First-principles data

Crystal, Space group, Case, Theory, Remark, Result
rhombohedral CsIF₆, "R3̄, rhombohedral", "(112̄0) face, t_film = 8.1 Å", DFT (PBEsol), -, computed minimum direct energy gap 4.154 eV
orthorhombic Y₂ZrCo₂, "Immm, orthorhombic", -, r2SCAN meta-GGA, -, electronic density of states near the Fermi level (within about 0.2 eV) 0.810 states/eV per atom
orthorhombic ordered Ga₀.₅Al₀.₅As₀.₅Sb₀.₅, "Pmm2, orthorhombic", "(100) face, t_film = 6.3 Å", MACE-MPA-0 (machine-learned potential), -, surface energy 0.51 J m-2
tetragonal NaAgAl₂Se₄, "I4̄, tetragonal", -, EV93, -, hole effective mass (harmonic mean over directions) 1.734 mₑ
tetragonal Zr₂PdAu₃, "P4mm, tetragonal", "neutral antisite Zr on the Au sublattice (next to 5 Au and 5 Zr), supercell size: 24 atoms, reference: pure elements", SevenNet-0 (machine-learned potential), -, E_form 1.09 eV
monoclinic Ti₃Zr₂C₂N₃, "C2/m, monoclinic", "(100) face, t_film = 9.0 Å", vdW-DF-cx, -, WF 3.53 eV
Nb4SnC2P, P-6m2, -, mBEEF, -, electronic density of states near the Fermi level (within about 0.2 eV) 0.420 states/eV per atom
tetragonal YAu₂, "I4/mmm, tetragonal", "(001) face, t_film = 17.9 Å", vdW-DF3-opt2, -, surface energy 1.41 J m-2
LiGdO2, Pnma, "(001) surface, 7.9 Å film", HSE06 hybrid DFT, -, CBM depth below vacuum 2.07 eV
wurtzite-stannite MgCu₂SiS₄, -, "substitutional Mo on the Mg site, 1/4 substitution", r2SCAN+D3(BJ)-ATM, -, net spin magnetisation per cell 2 μ_B; largest local magnetic moment (spin contribution) 1.141 μ_B
hexagonal ZnPbTi₄N₂, "P6̄m2, hexagonal", "neutral N vacancy, supercell size: 32 atoms", HISS, -, electronic density of states near the Fermi level (within about 0.4 eV) 0.443 states/eV per atom
orthorhombic Ga₆N₃P₂As, "C222, orthorhombic", -, vdW-DF3-opt1, -, computed maximum gap around the Fermi energy 0.621 eV; computed energy separation between the highest filled and lowest empty states 0.621 eV
cubic Ti₆Al₂O, "Fm3̄m, cubic", "neutral Al vacancy, supercell size: 36 atoms, reference: pure elements", r2SCAN+D3(BJ)-ATM, -, E_form 4.28 eV
monoclinic Ag₂Cu₃Al, "P2/m, monoclinic", "(110) face, t_film = 9.4 Å", HSE12, doubtful: it includes the strain energy of another functional's geometry, surface energy 1.16 J m-2
tetragonal ordered Cd₀.₂₅Hg₀.₂₅Zn₀.₅S, "P4̄2m, tetragonal", "neutral Cd vacancy, supercell size: 32 atoms", DFT (PBEsol), "doubtful: the moment doesn't fit the electron count, so bands are partly filled on this k-mesh", computed maximum gap around the Fermi energy 0.990 eV; computed energy separation between the highest filled and lowest empty states 0.000 eV
Hf3Co4Si4, Immm, "neutral Hf vacancy (6-fold site), 33-atom cell", r2SCAN meta-GGA, -, average outward displacement of the defect's nearest neighbors -0.130 Å; largest host-atom relaxation distance 0.181 Å
Ca4ZnO5, I4, "(110) surface, 10.4 Å film", HSE06 hybrid DFT, -, IP 4.35 eV
Ru2Co, P-6m2, "(11-20) surface, 6.6 Å film", r2SCAN+rVV10, -, net spin moment 1.03 μB/atom
Ru3Rh2CoAl6, Immm, "(001) surface, 6.3 Å film", r2SCAN meta-GGA, -, surface energy 2.37 J m-2
Ti2NbPd, P4/mmm, -, DFT (PBEsol), -, electronic density of states near the Fermi level (within about 0.4 eV) 0.970 states/eV per atom
A15 V₃Ir, "Pm3̄n, cubic", "substitutional Sb on the Ir site, 1/8 substitution", r2SCAN+SOC, -, electronic density of states near the Fermi level (within about 0.4 eV) 0.803 states/eV per atom
cubic Zr₃Sn, "Pm3̄m, cubic", "(111) face, t_film = 15.3 Å", r2SCAN+SOC, doubtful: it includes the strain energy of another functional's geometry, surface energy 1.45 J m-2
Nb2VSe4, C2/m, "(010) surface, 3.4 Å film", HSE06 hybrid DFT, not the ground state, IP 5.09 eV
ZrVS4, Pc, "(010) surface, 6.0 Å film", BLYP, -, CBM depth below vacuum 5.01 eV